| Crystal | Symmetry | Case | Theory | WF [eV] |
|---|---|---|---|---|
| MgPdAuZn | F-43m | (110) surface, 8.8 Å film | DFT (PBEsol) | 4.39 |